Formula & Case & Method & Remark & 0 K thermochemical limit for the reaction [eV] \\
\hline
gas-phase dissociative electron attachment e⁻ + Me2NNH2 → CH3NNH2⁻ + CH3 & parent molecule: 1,1-dimethylhydrazine & ωB97M-V//ωB97X-D3(BJ) & not checked against measurements & 2.84 \\
gas-phase dissociative electron attachment e⁻ + Sn(iPr)(NMe2) → Sn(NMe2) + iPr⁻ & - & r2SCAN-D4//ωB97X-D3(BJ) & not checked against measurements & 2.23 \\
gas-phase dissociative electron attachment e⁻ + ZnMe2(NMe3) → ZnMe(NMe3) + CH3⁻ & - & B2GP-PLYP-D3(BJ)//ωB97X-D3(BJ) & not checked against measurements & 3.15 \\
the gas-phase dissociative ionization e⁻ + SiCl3(Me-amd) → SiCl3 + Me-amd⁺ (rearranged) + 2 e⁻ & Me-amd: N,N'-dimethylacetamidinato & r2SCAN-D4//ωB97X-D3(BJ) & not checked against measurements & 12.24 \\
the gas-phase dissociative electron attachment e⁻ + SiH2Et2 → SiH2Et⁻ + C2H5 & - & CCSD(T)//ωB97X-D3(BJ) & not checked against measurements & 2.42 \\
gas-phase dissociative electron attachment e⁻ + MoCl3(OiPr) → MoCl2(OiPr) + Cl⁻ & - & B2GP-PLYP-D3(BJ)//ωB97X-D3(BJ) & not checked against measurements & -0.02 \\
gas-phase dissociative ionization e⁻ + Li(dmae) → Li⁺ + dmae + 2 e⁻ & dmae: 2-dimethylaminoethoxo & PBE0-D3(BJ)//ωB97X-D3(BJ) & not checked against measurements & 9.49 \\
the gas-phase dissociative ionization e⁻ + WF6(NHMe2) → WF5(NHMe2) + F⁺ + 2 e⁻ & - & ωB97M-V//ωB97X-D3(BJ) & not checked against measurements & 21.23 \\